Calculated properties

According to r²SCAN+rVV10, kesterite silver zinc tin sulfide has a bulk modulus of 65 GPa. At the r²SCAN level, Pt2Si2Th in P4/nmm shows a formation energy of -1.19 eV per atom. At the HSE06 level, Bi2Ca3Ge3O12 in P21/m shows a volume of 15.1 Å3/atom. According to r²SCANh, Ca7MgNb16O32 in Cm has a theoretical E_g (with SOC) of 2.03 eV, a ρ of 5.53 g/cc and an energy above the lowest-energy combination of other phases of 11 meV atom⁻¹. At the r²SCAN level, Ba2IInO3 in P4/nmm shows a ρ of 5.96 g/cc, an energy above the lowest-energy combination of other phases of -1 meV atom⁻¹ and an E_coh of 4.70 eV per atom. At the r²SCAN level, Ga2Sm5Te2 in Cmce shows a formation energy of -1.11 eV per atom. According to HSE06, Tb3GaO6 in Cmc21 (remark: 4f levels left out) has a theoretical E_g (direct) of 5.48 eV. At the r²SCAN level, rock-salt zirconium nitride (100) in Fm-3m (remark: on (100), O next to Zr, H to N) shows a r2SCAN energy of H2O fragments coadsorbed on neighboring sites of -0.83 eV. At the r²SCAN+rVV10 level, AsLa5Pb2 (120) in Pbam shows a surface energy per unit area of 1.00 J/m2. Measurements on CoP (Pnma) find a formation enthalpy of -0.6509 eV/atom (298 K, relative to white phosphorus). At the r²SCAN level, CoP (cobalt monophosphide) in Pnma shows a formation energy of -0.51 eV per atom. At the r²SCAN level, a dilute F solute in HfNb2C2 in Immm shows a C-site substitutional solution enthalpy of F of -1.90 eV, a ΔH_sol(F on C site) at saturation of 3.04 eV and a misfit volume of substitutional fluorine on the carbon sublattice of 0.5 Å3. According to PBEsol, Cu4S3Tl (102) in P4/mmm has a surface energy per unit area of 0.29 J/m2.